First-principles data

Crystal, Symmetry, Theory, Remark, E_f [eV per atom], experimental value
tin disulfide, Pa-3, PBE+D3(BJ), -, -0.3, SnS2 (P-3m1): formation enthalpy = -154 kJ/mol (298 K)
Zr2GeSiO8, Cmm2, GGA-PBEsol, -, -2.7, -
CuAu-ordered In0.5Ga0.5P, -, PET-OMAD-S (machine-learned potential), -, -0.3, -
copper tantalum oxide CuTa3O8, Pmmn, PW91, doubtful: it includes the strain energy of another functional's geometry, -2.5, -
GeSi3C3Sn, P3m1, SCAN, doubtful: it includes the strain energy of another functional's geometry, 0.0, -
Ag8S, Immm, MACE-MPA-0 (machine-learned potential), -, 0.2, -
sodium germanate, Cmc21, GGA-PBEsol, -, -1.8, -
ScHfFe4 intermetallic, F-43m, GGA-PBEsol, -, -0.3, -